Computed values

crystal  space group  method  remark  alloy formation enthalpy from the C2/c parent compounds CaC₂N₂S₂ and CdC₂N₂S₂ [meV/atom]
CaCdC₄N₄S₄  C2, no. 5  GGA-PBEsol  doubtful: the cell and its end members may not have kept one structure  4.312